{"compound": "wurtzite GaN alloyed with Zn and Si at 8.33% and 8.33% of the cation sites, respectively", "system": "0 GPa, one Ga40Zn4Si4N48 quasirandom supercell, spatially uniform +P to −P switching through P6_3/mmc", "method": "LDA", "remark": "not checked against measurements", "ΔEsw (switching barrier) [meV per formula unit]": 449.9, "energy difference between the reversed and initial states at fixed dopant positions [meV per formula unit]": 0.6, "spontaneous polarisation along c, taken as half the switched charge [μC/cm2]": 138.1}
{"compound": "reaction Al(CH3CH(CH2)CH3)2(N(CH3)2)* → Al(CH3CH(CH2)CH3)2* + N(CH3)2* on Al-terminated γ-TiAl(110)", "method": "r2SCAN+rVV10//rev-vdW-DF2", "remark": "the same calculation in rev-vdW-DF2 missed its lab check; the slab's lower magnetic state isn't used", "activation energy (Ea) relative to the adsorbed reactant state [eV]": 0.64, "energy of the activated complex relative to the reactant in the gas phase [eV]": -1.35}
{"compound": "orthorhombic Hf0.5Zr0.5O2 between W(001) electrodes", "system": "Zr atom (bonded to 5 O at 1.90 to 2.10 Å; 3.5 Å into the orthorhombic Hf0.5Zr0.5O2 from the electrode's outer plane that the polarization points away from) in a stack", "method": "PBEsol ΔSCF on r2SCAN geometries", "remark": "atoms' shifts narrowly missed their lab check; one small model of the interface; a final state screened by an electron from the metal, up to 1 eV under the poorly screened one; the oxide's binding energies are probably too high", "offset of the solid's Fermi-referenced Zr 3d binding energy from the vacuum-referenced Zr 3d ionization energy of gaseous ZrF4 [eV]": -9.33}
{"compound": "single Rh adatom at a close-packed step of W(110)", "method": "r2SCAN+rVV10", "remark": "this method missed its lab check on barriers; the slab's magnetism may be an artefact", "upper-terrace surface diffusion activation energy, hop mechanism [eV]": 0.838, "Ed for hopping along the lower side of the step edge [eV]": 0.574, "barrier for adatom descent by rolling over the step edge, from the upper-edge site [eV]": 1.256, "ES barrier for descent by hopping, E_saddle(step) − E_saddle(terrace) [eV]": 0.690, "descent saddle-point energy for the exchange mechanism, relative to the upper-edge adsorption site [eV]": 1.689, "Ehrlich–Schwoebel barrier for exchange (step-descent saddle energy minus terrace saddle energy) [eV]": 1.123}
{"compound": "HF adsorbed on Cu(111)", "method": "optB88-vdW//rev-vdW-DF2", "remark": "the same calculation in rev-vdW-DF2 missed its lab check on binding energies", "harmonic ΔG_ads at 200 °C, 10 Pa [eV]": 0.70, "harmonic ΔG_ads at 300 °C, 10 Pa [eV]": 0.88, "harmonic ΔG_ads at 400 °C, 10 Pa [eV]": 1.05}
{"compound": "Au", "space_group": "Fm-3m", "system": "free-standing 1.43 nm thick (111) film, 6 atomic layers, 300 K, current along [1-21]", "method": "r²SCAN", "remark": "not checked against measurements", "width-normalized ballistic conductance at ΔEF = -0.2 eV [G₀/nm]": 15.2, "width-normalized ballistic conductance at ΔEF = -0.1 eV [G₀/nm]": 15.5, "width-normalized ballistic conductance at ΔEF = +0.1 eV [G₀/nm]": 15.6, "width-normalized ballistic conductance at ΔEF = +0.2 eV [G₀/nm]": 15.8}
{"compound": "formation of [TaO(C2HO4)(C2O4)(H2O)2] and H2O from [Ta(C2O4)(OH)3(H2O)] and C2H2O4 in aqueous solution", "system": "ligand, in any protonation state: oxalate", "method": "PBE0-D3(BJ)/SMD//B3LYP-D4 with no outer waters", "remark": "not checked against measurements, and ωB97M-V/SMD's mean absolute error on binding constants is 8.1 log units", "log_10 K (25 °C)": -3.8}
{"compound": "NiAl", "space_group": "Pm-3m", "system": "relaxed [100] tensile loading at a fixed hydrostatic pressure of 8 GPa, with the pressurized crystal as the stress and strain reference", "method": "r²SCAN", "strain perpendicular to both the pulling direction and [010] at 15% axial extension [%]": -5.6, "strain perpendicular to both the pulling direction and [010] at 17.5% axial extension [%]": -6.4, "strain perpendicular to both the pulling direction and [010] at 20% axial extension [%]": -7.3, "strain perpendicular to both the pulling direction and [010] at 22.5% axial extension [%]": -8.0, "strain perpendicular to both the pulling direction and [010] at 25% axial extension [%]": -8.7, "strain perpendicular to both the pulling direction and [010] at 27.5% axial extension [%]": -9.3}
{"compound": "the gas-phase ion-pair formation e⁻ + BMe2(OMe) → BMe2⁺ + OCH3⁻ + e⁻", "method": "r2SCAN-D4//ωB97X-D3(BJ)", "remark": "not checked against measurements", "Eth (thermochemical, 0 K) [eV]": 10.20}
{"compound": "SrNiIn4", "space_group": "Cmcm", "system": "at the r2SCAN equilibrium geometry, lattice constants ordered a < c < b", "method": "LAK + Boltzmann transport with a constant mean free path", "remark": "the same calculation in r2SCAN missed its lab check", "effective carrier density derived from the magnitude of the averaged Hall coefficient at 295 K [×10²² cm⁻³]": 9.14, "295 K Hall mobility per nm of MFP [cm² V⁻¹ s⁻¹]": 0.406}
{"compound": "substitutional Ta at a lattice site 0.7 Å below the stepped Ir(211) surface", "method": "rev-vdW-DF2", "remark": "this method missed its lab check on pure metals", "substitutional energy of Ta at the Ir site (μ_Ta and μ_Ir from the pure solids) [eV]": -2.15, "segregation energy relative to the equivalent site 4.6 Å below the surface (negative if this site is favored) [eV]": -0.15}
{"compound": "[Pb(C5H7O2)(H2O)3]+ (solvent: water)", "system": "roughly square pyramidal, singlet, ligand bound by 2 carbonyl O; ligand, in any protonation state: acetylacetonate", "method": "B3LYP-D4/C-PCM with 12 explicit outer waters", "mean bond length from Pb to the ligand's carbonyl O [Å]": 2.401, "average Pb–Ow bond distance [Å]": 2.703, "count of donated hydrogen bonds to outer-sphere water": 6, "number of hydrogen bonds donated to the solute by outer-shell water molecules": 5}
{"compound": "amorphous InGaZnO4 (cooled at 3 K/ps)", "system": "Zn atom (bonded to 5 O; 3.82 Å from the defect) at an O vacancy (charge +2; the missing O was bonded to 2 In, 1 Ga and 1 Zn; nearest metals In at 2.4 Å, In at 2.5 Å, Zn at 2.5 Å, Ga at 2.9 Å and Ga at 3.4 Å)", "method": "HSE06 on r2SCAN geometries", "remark": "such values missed their lab check; a learned potential made the glass", "⁶⁷Zn quadrupole coupling C_Q (eQV_zz/h) [MHz]": 23.1}
{"compound": "hexagonal NbB2", "method": "rev-vdW-DF2", "shortest B-B interatomic distance [Å]": 1.790, "minimum B-Nb distance [Å]": 2.444, "shortest Nb-Nb interatomic distance [Å]": 3.101}
{"compound": "perovskite SrTiO3 with 1 Hf for Ti in 4 formula units", "system": "(110) film at -2% biaxial strain, space group P1, pseudocubic axes a ≤ b, single domain at 0 K and fixed strain", "method": "LDA", "remark": "the same calculation in r2SCAN+rVV10 missed its lab check; for one orientation of the dopants; seems to include a switch that may be irreversible; the cell is polar, so this may be a frozen ferroelectric's response; omits the quantum motion that keeps real SrTiO3 non-polar", "relative permittivity normal to the film between −1 and +1 MV/cm": 184, "out-of-plane polarization change ΔP⊥ under a field of 1 MV/cm applied in the stiffer sense [μC/cm2]": 6.63, "out-of-plane Wst at 1 MV/cm (stiffer field polarity) [J/cm³]": 3.02}
{"compound": "the gas-phase reaction AlCl2(NHiPr) → AlCl2(NH2) + propene", "method": "ωB97M(2)//PBE0-D3(BJ)", "remark": "not checked against measurements", "one-step activation enthalpy at 298 K [kJ mol⁻¹]": 319.7}
{"compound": "wurtzite-structure Al0.75Sc0.25N with 6.25% cation-site occupancy by silicon and 2.08% charge-compensating metal-site vacancies", "system": "(0001)-oriented film at +1% biaxial strain, single Al32Sc12Si3N48 special quasirandom structure", "method": "r²SCAN", "remark": "not checked against measurements", "low-frequency dielectric constant for E ⊥ c, clamped cell": 9.45, "static dielectric constant along c at fixed strain": 12.77}
{"compound": "gas-phase dissociation BMe2(OiPr) → BMe(OiPr) + CH3", "method": "ωB97M-V//ωB97X-D3(BJ)", "remark": "not checked against measurements", "bond dissociation energy at 0 K [eV]": 4.43}
{"compound": "amorphous Ga-Zn oxide (Ga:Zn = 1:2)", "system": "Ga atom (with a share of the trapped electrons; neighbours O at 1.88, 1.89 and 1.90 Å; nearest metal Ga at 2.56 Å; 1.6 Å from the defect) at an O vacancy (charge 0; the missing O was bonded to 2 Ga and 1 Zn; nearest metals Ga at 1.6 Å, Ga at 1.6 Å, Zn at 2.9 Å, Zn at 3.4 Å and Zn at 3.4 Å)", "method": "LAK on r2SCAN geometries", "remark": "such values missed their lab check; a learned potential made the glass; includes a lasting rearrangement of the glass", "⁷¹Ga quadrupolar coupling constant C_Q [MHz]": -14.2, "EFG tensor asymmetry": 0.69}
{"compound": "germanium (100) surface, 2×1 dimer reconstruction, with one hydrogen atom on each dimer atom", "system": "reaction Ge-H* + Ge2H6 → Ge-GeH2(GeH3)* + H2, 1.28 nm² supercell", "method": "HSE06-D3(BJ)//r2SCAN+rVV10", "remark": "not checked against measurements", "adsorbed-product state energy with respect to the isolated reactants [eV]": -0.84, "energy of the separated products relative to the separated reactants [eV]": -0.80, "ΔE_des (gaseous product) [eV]": 0.04}
{"compound": "monoclinic (P21/c) ZrO2 with Ga on 6.25% of the cation sites and compensating vacancies on 1.56% of the O sites", "system": "clamped to the polar phase's (001) plane at -2% biaxial strain, in its own lowest orientation, one quasi-random Zr30Ga2O63 cell", "method": "LDA", "remark": "not checked against measurements", "pseudocubic short-axis length [Å]": 4.907, "intermediate pseudocubic lattice parameter [Å]": 5.093, "longest pseudocubic lattice constant [Å]": 5.323}
{"compound": "the Σ81 (778)[1-10] symmetric tilt grain boundary in bcc Mo", "method": "r²SCAN", "remark": "this method missed its lab check", "specific grain boundary energy [J/m^2]": 2.105, "excess volume per unit area [Å]": 0.25}
{"compound": "wurtzite-structure GaN with 41.7% of its cation sites occupied by Sc", "system": "(0001)-oriented film at -1% biaxial strain, single Ga28Sc20N48 special quasirandom structure", "method": "PBEsol", "remark": "not checked against measurements", "a-axis lattice parameter [Å]": 3.298, "lattice constant c [Å]": 5.245}
{"compound": "a-InGaZnO (In:Ga:Zn = 2:3:1)", "system": "Ga atom (with a share of the trapped electrons; neighbours O at 1.85, 1.91 and 1.95 Å; nearest metal In at 2.75 Å; 1.55 Å from the defect) at an O vacancy (charge 0; the missing O was bonded to 2 In, 1 Ga and 1 Zn; nearest metals Ga at 1.6 Å, In at 1.7 Å, Zn at 2.1 Å, In at 2.5 Å and In at 3.5 Å)", "method": "HSE06 on r2SCAN geometries", "remark": "such values missed their lab check; a learned potential made the glass", "⁷¹Ga quadrupolar coupling constant C_Q [MHz]": -14.8, "EFG tensor asymmetry": 0.30}
{"compound": "4H-SiC(0001), with one H on each top Si atom, after adsorbing 3.1 HF per nm²", "system": "removal of one surface atom as SiF(g), 0.98 nm² surface cell", "method": "RPBE//r2SCAN+rVV10", "remark": "not checked against measurements; a rebuilt layer, which a real surface needn't reach; an upper bound; on the hexagonally stacked one of this polytype's two terraces", "minimum removal energy over the sites sampled, any ligands coming from the surface [eV]": 7.66}
{"compound": "alpha-quartz SiO2", "system": "N_O–N_O center, charge +1, spin 1/2, about C1 symmetry, nucleus: Si with 3 O at 1.58 to 1.61 Å and 1 N at 1.81 Å, 1.81 Å from the atom with the most spin", "method": "PBEsol on HSE06 geometries", "remark": "the isotropic part lacks core polarization", "²⁹Si isotropic hyperfine coupling constant [MHz]": 10.4, "axial component b of the ²⁹Si hyperfine tensor (A∥ = a + 2b) [MHz]": -0.67}
{"compound": "amorphous Si3N4 with 4.3 NH2 and 4.3 NH per 100 Å² of surface", "system": "reaction N-H* + SiMe3Cl → N-SiMe3* + HCl (SiMe3Cl = chlorotrimethylsilane), lateral cell area 1.16 nm², under 10 Pa of gas", "method": "transition-state theory on optB88-vdW//r2SCAN+rVV10", "remark": "r2SCAN+rVV10 missed its lab check on sticking probabilities; its edge-sharing tetrahedra may be unusually reactive; one patch of a glass that a learned potential made; the adsorbed by-product has given its proton to another atom; the slab has a lower form", "log₁₀ of the net reaction rate per surface site (s⁻¹) at 150 °C, side reactions ignored": -5.7, "log₁₀ of the net reaction rate per surface site (s⁻¹) at 250 °C, side reactions ignored": -4.9, "log₁₀ of the net reaction rate per surface site (s⁻¹) at 350 °C, side reactions ignored": -4.4, "log₁₀ of the net reaction rate per surface site (s⁻¹) at 450 °C, side reactions ignored": -4.0}
{"compound": "gaseous Ru(EtCp)", "system": "name: (ethylcyclopentadienyl)ruthenium", "method": "ωB97M-V//ωB97X-D3(BJ)", "E(cation, optimized) − E(cation, neutral geometry) [eV]": -0.11}
{"compound": "β-Ga2O3", "space_group": "C2/m", "system": "W on Ga's site, charge +2, spin 1/2, on the Ga site with 6 O at a mean 2.00 Å, about Cs symmetry, nucleus: W with 6 O at 1.91 to 2.07 Å, part of the defect and with the most spin", "method": "PBEsol on HSE06 geometries", "net unpaired spin inside the atomic Voronoi polyhedron [electrons]": 0.697}
{"compound": "gas-phase dissociative ionization e⁻ + Ga(SMe)3 → Ga(SMe)2 + SMe⁺ + 2 e⁻", "method": "B2GP-PLYP-D3(BJ)//ωB97X-D3(BJ)", "remark": "not checked against measurements", "Eth (thermochemical, 0 K) [eV]": 12.48}
{"compound": "gas-phase dissociative electron attachment e⁻ + GaMe2(dmp) → GaMe(dmp)⁻ + CH3", "system": "dmp: 3-dimethylaminopropyl", "method": "B2GP-PLYP-D3(BJ)//ωB97X-D3(BJ)", "remark": "not checked against measurements", "Eth (thermochemical, 0 K) [eV]": 2.88}
{"compound": "reaction Rh(acac)3* → Rh(CH3C(O)CHC(CH2)O)(acac)2* + H* on Rh(111) precovered with 5.7 CO per nm²", "system": "1.57 nm² cell, acac: acetylacetonate", "method": "harmonic transition-state theory on rev-vdW-DF2", "remark": "this method missed its lab check on clean surfaces' barriers; any barrier to entering the layer is left out; may be too fast, as any rise to the separated fragments isn't counted", "log10(reaction probability per collision from the gas) at 300 °C, site blocking by the layer ignored": 0.0}